HSE06@PBE gives Al2O3 (aluminum oxide) (#160) a computed maximum gap around the Fermi energy of 6.071 eV and a computed gap between the highest occupied and lowest unoccupied levels of 6.071 eV. Experimentally, Al2O3 (α, R-3c) has a band gap of 8.8 eV (300 K). RPBE predicts that LiHS (#26) has a computed maximum gap around the Fermi energy of 3.821 eV and a computed gap between the highest occupied and lowest unoccupied levels of 3.821 eV. PBEsol predicts that Ga2AlP3 (gallium aluminum phosphide) (#156) has a computed maximum gap around the Fermi energy of 1.339 eV and a computed gap between the highest occupied and lowest unoccupied levels of 1.339 eV. PBE gives an O_i^× center in Mg2Cd2Se3Te (#25) (periodic cell with 32 atoms) a computed maximum gap around the Fermi energy of 1.050 eV and a computed gap between the highest occupied and lowest unoccupied levels of 1.050 eV. PBEsol predicts that a Te_i^× center in MgCdTe2 (magnesium cadmium telluride) (#115) (periodic cell with 32 atoms) has a computed maximum gap around the Fermi energy of 1.268 eV and a computed gap between the highest occupied and lowest unoccupied levels of 1.268 eV. LDA predicts that a N_O center (3-fold site) in Cs2PbO3 (cesium lead oxide) (#63) (16.7% N-doped) has a computed maximum gap around the Fermi energy of 1.165 eV and a computed gap between the highest occupied and lowest unoccupied levels of 0.000 eV. LDA predicts that a Nb_Zr center in ZrSnS4 (zirconium tin sulfide) (#164) (16.7% Nb-doped) (remark: doubtful: the moment doesn't fit the electron count, so bands are partly filled on this k-mesh) has a computed maximum gap around the Fermi energy of 0.344 eV and a computed gap between the highest occupied and lowest unoccupied levels of 0.000 eV. HSE06 predicts that GeSi3O8 (#65) has a computed maximum gap around the Fermi energy of 5.979 eV and a computed gap between the highest occupied and lowest unoccupied levels of 5.979 eV. r2SCAN0 gives a Cl_Se center (site 3 of 4) in AlGaP2Se8 (#5) (12.5% Cl-doped) (remark: doubtful) a computed maximum gap around the Fermi energy of 1.840 eV. PBE predicts that a Va_S^× center in S (#152) (periodic cell with 24 atoms) has a computed maximum gap around the Fermi energy of 0.879 eV and a computed gap between the highest occupied and lowest unoccupied levels of 0.125 eV. When undoped S (Fddd) is measured, the band gap is 2.65 eV (direct). PBE predicts that Ga3AlP2As2 (Pmm2) has a computed maximum gap around the Fermi energy of 1.093 eV and a computed gap between the highest occupied and lowest unoccupied levels of 1.093 eV. vdW-DF-C09 gives wurtzite SiC a computed maximum gap around the Fermi energy of 2.196 eV and a computed gap between the highest occupied and lowest unoccupied levels of 2.196 eV. Experiment gives it a band gap of 3.2 eV (2H).